Simulation summary

Compound; Space group; Functional; Largest longitudinal e [C/m²]; Largest longitudinal d [pC/N]; Largest shear d [pC/N]; Size of hydrostatic d [pC/N]; Largest longitudinal g [mV m/N]; Largest thickness coupling k2 [%]
BiMg2GaO6; R3; r²SCAN; 0.36; 2.7; 5.7; 0.7; 23.9; 0.4
BaSrMo2O8; I-4m2; r²SCAN; 0.05; 1.3; 3.3; 0.0; 20.2; 0.0
LiH2PO4; Pna21; r²SCAN; 0.28; 4.3; 7.6; 5.0; 95.1; 2.5
Ga3AsS3; Cm; r²SCAN; 0.33; 5.1; 11.0; 1.8; 51.6; 1.2